Calculated properties

According to rev-vdW-DF2//r2SCAN+rVV10, the removal of one surface atom as GeO(g) on Cl-capped Ge(111) (Cl:Ge = 1:1 in the top layer) carrying 1.6 adsorbed O per nm² (simulation cell with a 1.25 nm² cross-section parallel to the surface) (remark: not checked against measurements; a rebuilt layer, which a real surface needn't reach; an upper bound) has a lowest removal energy found among the sites, with any ligands supplied by the surface of 2.17 eV.
At the r2SCAN+rVV10 level, the removal of one surface atom as NH3(g) on GaN(10-10), with one NH2 on each top Ga and one H on each top N, after adsorbing 2.0 HCl per nm² (0.99 nm² cell) (remark: not checked against measurements; an upper bound) shows a lowest removal energy found among the sites, with any ligands supplied by the surface of 1.09 eV.
At the r2SCAN+rVV10 level, the removal of one surface atom as SiCl4(g) on HCl/4H-SiC(11-20) at 11.2 HCl nm⁻², from the clean surface (simulation cell with a 1.07 nm² cross-section parallel to the surface) (remark: not checked against measurements; a rebuilt layer, which a real surface needn't reach; an upper bound) shows a lowest removal energy found among the sites, with any ligands supplied by the surface of 2.38 eV.